Calculated properties

reaction Ru(cymene)(chd)(g) → Ru(s) + cyclo[C(C(CH2)(CH3))CHCHC(CH3)CHCH](g) + C6H6(g) + 2 H2(g), chd: 1,3-cyclohexadiene, cymene: p-cymene / optB88-vdW//rev-vdW-DF2 (remark: this method missed its lab check, putting depositions too far uphill) / ΔEel for the reaction: 0.30 eV / Gibbs free energy of reaction at 200 °C and 1 bar partial pressure of each gas: -2.30 eV / Gibbs free energy of reaction at 300 °C and 1 bar partial pressure of each gas: -2.74 eV / Gibbs free energy of reaction at 400 °C and 1 bar partial pressure of each gas: -3.19 eV
reaction MoCp(CO)2(NO)(g) + 3 HCOOH(g) → Mo(s) + HCN(g) + 9 CO(g) + 5 H2(g) / RPBE//rev-vdW-DF2 (remark: this method missed its lab check, putting depositions too far uphill) / ΔEel for the reaction: 8.77 eV / Gibbs free energy of reaction at 200 °C and 1 bar partial pressure of each gas: -0.23 eV / Gibbs free energy of reaction at 300 °C and 1 bar partial pressure of each gas: -1.79 eV / Gibbs free energy of reaction at 400 °C and 1 bar partial pressure of each gas: -3.35 eV
reaction TiCl4(g) + 4 SiH3CH3(g) → TiSi2(s) + 2 SiCl2(g) + 4 H2(g) + 4 CH4(g) / r²SCAN+rVV10//rev-vdW-DF2 (remark: this method missed its lab check, putting depositions too far uphill) / ΔEel for the reaction: 2.15 eV / Gibbs free energy of reaction at 200 °C and 1 bar partial pressure of each gas: -0.55 eV / Gibbs free energy of reaction at 300 °C and 1 bar partial pressure of each gas: -1.10 eV / Gibbs free energy of reaction at 400 °C and 1 bar partial pressure of each gas: -1.65 eV
reaction Rh(C2H4)2(acac)(g) + 3 (CH3)2NNH2(g) → Rh(s) + 3 CH3NCH2(g) + 2 C2H4(g) + 3 HCN(g) + 2 CO(g) + 13/2 H2(g), acac: acetylacetonate / optB88-vdW//rev-vdW-DF2 (remark: this method missed its lab check, putting depositions too far uphill) / ΔEel for the reaction: 8.36 eV / Gibbs free energy of reaction at 200 °C and 1 bar partial pressure of each gas: -2.35 eV / Gibbs free energy of reaction at 300 °C and 1 bar partial pressure of each gas: -4.16 eV / Gibbs free energy of reaction at 400 °C and 1 bar partial pressure of each gas: -5.99 eV
reaction Ir(CH2CHCHCH2)Cp(g) + 121/12 O2(g) → Ir(s) + 9 CO2(g) + 10/3 H2(g) + 13/6 H2O(g) / rev-vdW-DF2 (remark: this method missed its lab check, putting depositions too far uphill) / ΔEel for the reaction: -42.47 eV / Gibbs free energy of reaction at 200 °C and 1 bar partial pressure of each gas: -44.50 eV / Gibbs free energy of reaction at 300 °C and 1 bar partial pressure of each gas: -44.87 eV / Gibbs free energy of reaction at 400 °C and 1 bar partial pressure of each gas: -45.25 eV
the reaction Mo(C6H6)2(g) + 4 Si2Cl6(g) → MoSi2(s) + 2 C6H6(g) + 6 SiCl4(g) / RPBE//rev-vdW-DF2 (remark: this method missed its lab check, putting depositions too far uphill) / ΔEel for the reaction: -3.71 eV / Gibbs free energy of reaction at 200 °C and 1 bar partial pressure of each gas: -5.50 eV / Gibbs free energy of reaction at 300 °C and 1 bar partial pressure of each gas: -5.84 eV / Gibbs free energy of reaction at 400 °C and 1 bar partial pressure of each gas: -6.17 eV